Calculated properties

With DFT (LDA), we obtain for orthorhombic BaSr₃Bi₂O (space group Immm, orthorhombic) (remark: doubtful: it includes the strain energy of another functional's geometry) an alloy formation enthalpy from the I4/mmm parent compounds Ba₄Bi₂O and Sr₄Bi₂O of 54.33 meV per atom. Calculations on orthorhombic Ba₃SrBi₂O (space group Immm, orthorhombic) with MACE-MPA-0 (machine-learned potential) (remark: doubtful: the cell and its end members may not have kept one structure) yield an alloy formation enthalpy from the I4/mmm parent compounds Ba₄Bi₂O and Sr₄Bi₂O of -15.10 meV per atom.